First-principles data

SrCaLaIn5As6 (P3m1, No. 156)
functional: r²SCAN+rVV10
magnetic moment per atom: 0.00 μB per atom

Mg3Al4As6S8Br2 (P-3m1)
functional: HSE06
calculated Eg^dir: 2.22 eV

CuSc4Nb5O20 (P2/c)
functional: r²SCAN
B0: 179 GPa

RuIr2Sn7 (I4/mmm, No. 139)
functional: r²SCAN
magnetic moment per atom: 0.00 μB per atom